compound  functional  remark  singlet TS enthalpy relative to isolated reactants (T = 298 K) [kJ mol⁻¹]
reaction TaBr5(g) + SiH2Cl2(g) → Ta(SiHCl2)Br4(g) + HBr(g)  PBE0-D3(BJ)//ωB97X-D3(BJ)  not checked against measurements  119.0